tetragonal CaMgGe2P4 in I-4 was studied in DFT (PBEsol) (remark: doubtful: it relaxed to a cell whose proportions differ from the given one's by over 8%), where its me* equals 0.18 m_e.
trigonal LaAu2CdGa2 in P-3m1 was studied in PET-OMat-S (machine-learned potential), where its heat of formation equals -0.55 eV atom⁻¹.